{"compound": "zinc-blende aluminum arsenide", "system": "complex of an oxygen dopant on an arsenic site and an aluminum vacancy defect, ground-state configuration in each charge state", "method": "HSE06", "remark": "it may have changed its form; not checked against measurements", "ΔEf at -2% biaxial strain in the (001) plane, lowest-energy defect orientation, q = -1, EF = E_VBM [meV]": -542}
{"compound": "zinc-blende indium phosphide", "space_group": "F-43m, #216", "system": "complex of a tin dopant on an indium site and a phosphorus vacancy defect, ground-state configuration in each charge state", "method": "HSE06", "remark": "it may have changed its form", "strain-induced change in formation energy of the defect in charge state 0, most favourable orientation, (001) biaxial strain of -2% [meV]": -386}